DFT results

Calculations on Al(100) on top of BaO(100) with r²SCAN+rVV10 with HSE06 band edges (remark: this method failed a lab check: a barrier's change between two metals on one substrate) yield a Schottky barrier to the conduction band of -0.000411 eV and a Schottky barrier to the valence band of 3.23 eV. With r²SCAN+rVV10 with HSE06 band edges, we obtain for NiS(112̄0) on top of BaTe₃(100) (remark: this method failed a lab check: a barrier's change between two metals on one substrate) a Schottky barrier to the conduction band of 0.665 eV and a Schottky barrier to the valence band of 0.718 eV. With r²SCAN+rVV10 with HSE06 band edges, we obtain for Pm-3m HoHg(110) on P21/c SrNb2O6(101) (remark: this method failed a lab check: a barrier's change between two metals on one substrate; 4f levels left out) a Schottky barrier to the conduction band of 0.232 eV and a Schottky barrier to the valence band of 4.28 eV. Calculations on hexagonal NbN(101̄2) on top of CuGaO₂(011̄2) with r²SCAN+rVV10 with HSE06 band edges (remark: this method failed a lab check: a barrier's change between two metals on one substrate) yield a Schottky barrier to the conduction band of 0.322 eV and a Schottky barrier to the valence band of 2.12 eV.